Simulation summary

1. amorphous SiO₂ with a surface OH concentration of 4.1 × 10¹⁴ cm⁻², etch step (*O)3Si(OH) + HF(g) + NH3(g) → (*O)2SiF(OH) + *OH + NH3(g) (HF breaking the Si-O back bond, with NH3 as the proton's relay), at one SiO₄ unit with initial-state Si–O distances of 1.59, 1.61, 1.64 and 1.65 Å, lateral cell area 1.45 nm²: r²SCAN+rVV10 (remark: one patch of a glass that a learned potential made; one site of one small amorphous model; the surface is metastable, as it has a lower form) length of the newly formed Si-F bond in the product 1.59 Å, length of the newly formed O-H bond in the product 0.97 Å